DFT results

| crystal | system | theory | remark | result |
|---|---|---|---|---|
| fluorinated monoclinic HfO2(-111), with 18.3 F per nm² | ligand transfer F* + CH3COOH → CH3COO* + HF, which hands CH3COO to a top Hf atom (originally bonded to 5 F and 3 O), 1.31 nm² cell | rev-vdW-DF2//r2SCAN+rVV10 | not checked against measurements; includes a rearrangement after desorption; other bonds change too; the ligand ends on another atom; the starting site has a lower form; the surface is metastable, as it has a lower form | E_des of the gaseous product -0.13 eV |
| F-terminated Si(111) with one F per top-layer Si atom | etch step (*Si)3Si• + PF5(g) → (*Si)3SiF + PF4(g) (the dangling bond taking F from PF5), 1.15 nm² slab cell | r2SCAN+rVV10 | not checked against measurements | E_des of the gaseous product 0.20 eV |
| hydroxylated α-cristobalite SiO2(101) with 4.9 single silanols per nm² | reaction O-Co(C5H5)* + HCOOH → O-Co(O2CH)* + CpH (co-reactant's ligand exchange; following O-H* + CoCp2 → O-Co(C5H5)* + CpH; the grafted Co is bonded to one O and one OH of the surface), in-plane supercell area 1.63 nm² | rev-vdW-DF2//r2SCAN+rVV10 | not checked against measurements; the reference surface isn't in its lowest form | product desorption energy 0.58 eV |
| amorphous Si3N4 substrate covered with NH2 at 4.3 per nm² and NH at 4.3 per nm² | etch step (*N)2(*NH)Si(NH2) + HF(g) + H2O(g) → (*N)(*NH)SiF(NH2) + *NH + H2O(g) (HF breaking the Si-N back bond (to *N), with H2O as the proton's relay), four-coordinate Si site, Si-N = 1.71/1.71/1.81/1.85 Å in the initial state, 1.81 Å bond dissociates, 1.16 nm² periodic cell | rev-vdW-DF2//r2SCAN+rVV10 | not checked against measurements; a better way to the gas may need less; its edge-sharing tetrahedra may be unusually reactive; one patch of a glass that a learned potential made; one site of one small amorphous model; the surface is metastable, as it has a lower form | desorption energy of the gas-phase product 0.52 eV |